Computed values

When a gold dopant on a copper site in Al6CuNi3 (P3m1, No. 156) (1-in-4 replacement) is calculated with r2SCAN, the lattice constant a is 4.046 Å, the lattice constant c is 9.819 Å, the mean distance from the doped site to its 11 nearest neighbours is 2.648 Å and the change in volume per atom is 1.280 %. When a neutral barium interstitial in GaPt3Ba2 (Pmm2, No. 25) (24 atoms/cell) is calculated with LDA, the density of states within about 0.4 eV of the Fermi level is 0.460 states/eV per atom. We ran SevenNet-0 (machine-learned potential) on NbIrCo (P63/mmc) and found that its elastic constant C11 is 212.8 GPa, its elastic constant C12 is 255.4 GPa, its elastic constant C13 is 171.2 GPa, its elastic constant C33 is 321.7 GPa and its elastic constant C44 is 10.91 GPa. When Mo2NbSiC4 (P3m1, No. 156) is calculated with PBEsol, the density of states within about 0.4 eV of the Fermi level is 0.473 states/eV per atom. When a selenium dopant on a bromine site (next to 2 Ca) in CaRb2Br4 (C2/m, No. 12) (1-in-20 replacement) is calculated with r2SCAN, the net spin moment of the cell is 1 μB. When Pt substituting for Ag (site 1 of 3) in Ag5In3 (Cmmm) (1 in 20) is calculated with HSE06, the density of states within about 0.4 eV of the Fermi level is 0.278 states/eV per atom. When a neutral vacant phosphorus site (site 1 of 3) in Al5InP3Sb3 (P3m1, No. 156) (48-atom supercell, referenced to the pure elements) is calculated with HSE06 (remark: doubtful: it includes the strain energy of another functional's geometry), the formation energy is 3.80 eV. When Si substituting for Al (site 2 of 3) in SrGa2Al6 (P4/mmm) (1 in 24) is calculated with r2SCAN, the lattice constant a is 4.140 Å, the lattice constant c is 9.781 Å, the mean distance from the doped site to its 12 nearest neighbours is 2.872 Å and the change in volume per atom is -0.372 %.